Simulation summary

| Crystal | Space group | Method | Magnetization M [Bohr magnetons per atom] |
|---|---|---|---|
| zirconyl carbonate | P2₁/c | r2SCAN+rVV10 | 0.0 |
| molybdenum tribromide | R-3c | r2SCAN+U+rVV10 | 0.8 |